Simulation summary

r²SCAN+rVV10 run on Ir (111), bare, bis(ethylcyclopentadienyl)ruthenium adsorbed, 1.02 nm² cell (remark: crowded by its periodic images; the adsorbed molecule has a nearly broken bond) finished: nearest-neighbour distance from the molecule's Ru to surface Ir = 2.49 Å, nearest-neighbour distance from the molecule's C to surface Ir = 2.10 Å, percentage elongation of the most stretched Ru-C bond of the adsorbate = 109 %, net Bader charge of the adsorbed molecule = 0.14 e
transition-state theory on rev-vdW-DF2//r²SCAN+rVV10 run on Rh (111), bare, reaction [C6H5N]H* + Ru(EtCp)2 → [C6H5N]Ru(EtCp)* + EtCpH (Ru(EtCp)2 = bis(ethylcyclopentadienyl)ruthenium) at a full inhibitor layer of aniline (bound by aniline → C6H6N* + ½ H2; 3.0 per nm²), less one molecule per cell,, 0.99 nm² cell, gas at 10 Pa (remark: not checked against measurements; an unconfirmed saddle; its electronic state is in doubt; r2SCAN+rVV10's magnetism here may be an artefact; with estimated vibrations) finished: log10 of the rate constant from the adsorbed state in s⁻¹ at 250 °C = -7.9
optB88-vdW//r²SCAN+rVV10 run on Cu (100), bare, reaction MoCl5 → MoCl4* + Cl* at a full inhibitor layer of butanethiol (bound by BuSH → C4H9S* + ½ H2; 5.9 per nm²), 1.01 nm² cell (remark: not checked against measurements; an unconfirmed saddle; the adsorbed precursor is ionized, so this holds only at about one per cell) finished: activation energy from the adsorbed state = 2.04 eV
transition-state theory on HSE06-D3(BJ)//r²SCAN+rVV10 run on amorphous Ta2O5 surface bearing 4.7 OH groups per nm², reaction MoCl5 → MoCl4* + Cl* at a full inhibitor layer of trimethoxy(propyl)silane (bound by Si(nPr)(OMe)3 + H* → SiC5H13O2* + CH4O; 1.6 per nm²), less one molecule per cell,, 1.27 nm² cell, gas at 10 Pa (remark: not checked against measurements; from a constrained structure, not a true saddle; in the adsorbed product the ligand only bridges to the surface; no saddle was found; one patch of a glass that a learned potential made; the product can fall back, so it assumes a further step that takes 1 s; the slab has a lower form; with estimated vibrations) finished: lg(r_net / s⁻¹) per site, competing pathways excluded, T = 250 °C = -1.4, lg(r_net / s⁻¹) per site, competing pathways excluded, T = 400 °C = -3.1, lg(r_net / s⁻¹) per site, competing pathways excluded, T = 550 °C = -5.0
r²SCAN+rVV10 run on bare Co(0001), reaction [C2H5O]* + MoCl5 → Cl* + [C2H5O]MoCl4* at a full inhibitor layer of ethanol (bound by EtOH → C2H5O* + ½ H2; 5.4 per nm²), less one molecule per cell,, 1.47 nm² cell (remark: not checked against measurements; from a constrained structure, not a true saddle; the reference layer relaxed to a lower form) finished: apparent barrier (transition state vs. separated reactants) = -2.60 eV, activation energy from the adsorbed state = 1.26 eV
transition-state theory on rev-vdW-DF2//r²SCAN+rVV10 run on disordered RuO2 layer on Ru(0001), with 3.8 OH per nm² (a model of ruthenium's native oxide), carrying the product of MoCl5 → MoCl4* + Cl*, reaction MoCl4* + H2 → MoHCl3* + HCl, 1.57 nm² cell, gas at 10 Pa (remark: not checked against measurements; its electronic state is in doubt; one patch of a glass that a learned potential made; the precursor's own reaction is doubtful) finished: Ea for desorption of the gaseous product (Arrhenius, 250 °C) = 0.75 eV, decadic logarithm of the rate constant for release of the gaseous product from the surface in s⁻¹ at 250 °C = 9.0
transition-state theory on r²SCAN+rVV10 run on amorphous Al2O3 surface bearing 7.2 OH groups per nm², reaction O-[C8H11O2Si]* + MoCl5 → O-MoCl4* + [C8H11O2Si]Cl at a full inhibitor layer of trimethoxy(phenyl)silane (bound by SiPh(OMe)3 + H* → SiC8H11O2* + CH4O; 1.8 per nm²), 1.11 nm² cell, gas at 10 Pa (remark: not checked against measurements; a product has no bond to the surface, and might desorb; an unconfirmed saddle; one patch of a glass that a learned potential made; the slab has a lower form; with estimated vibrations) finished: log10 of the backward rate constant (s⁻¹) at 400 °C = 4.4
transition-state theory on r²SCAN+rVV10 run on W (110), bare, MoF6 adsorbed on a full inhibitor layer of ethanol (bound by EtOH → C2H5O* + ½ H2; 6.7 per nm²), 1.48 nm² cell, gas at 10 Pa (remark: not checked against measurements; it binds more strongly between the inhibitors; the adsorbed precursor is ionized, so this holds only at about one per cell; with estimated vibrations) finished: log10 of the equilibrium fractional coverage by the intact molecule at 400 °C, ignoring reactions = 0.0